DFT results

compound  symmetry  system  theory  result  experiment
TiO2  Fd-3m  +2.4% biaxial strain in the (001) plane, other dimensions held  PBEsol  lowest Γ-point phonon frequency excluding acoustic modes (imaginary reported as negative) 123.2 1/cm; average ε_∞ 3.273; directionally averaged long-wavelength refractive index 1.809; Δn (n_e − n_o) -0.022  unstrained TiO2 (anatase, I41/amd): refractive index = 2.49; unstrained TiO2 (rutile, P42/mnm): electronic permittivity = 7.37 (weighted mean over directions), size of the birefringence = 0.279 (single crystal, at 650 nm)
WMo  No. 65  +1.5% uniaxial strain along [001]  PBE  lowest Γ-point phonon frequency excluding acoustic modes (imaginary reported as negative) 131.5 1/cm  -
Ge2PBr  -  atomically thin sheet, +2% biaxial strain in its plane  PBEsol  lowest Γ-point phonon frequency excluding acoustic modes (imaginary reported as negative) 39.87 1/cm  -
tungsten trioxide (WO3)  No. 221  +1.6% uniaxial strain along [001]  SevenNet-l3i5 (machine-learned potential)  lowest Γ-point phonon frequency excluding acoustic modes (imaginary reported as negative) -229.5 1/cm  -